Li5Sc4NbRh4CdSn5 in I-4, No. 82 by r2SCANh (remark: without LO-TO splitting) -> highest phonon wavenumber at q = 0 (without LO–TO splitting) 404 cm-1
ZnBiAs in P4_12_12, No. 92 by HSE -> calculated band-gap energy 0.72 eV
ordered CaHf1.5Ti1.5O7 in C2/c, No. 15 by r²SCAN -> magnetic moment per atom 0.00 μB/atom
hexagonal WC by phonons alone in r2SCAN, at 300 K -> electron mean free path λ at 300 K (r2SCAN) 25.0 nm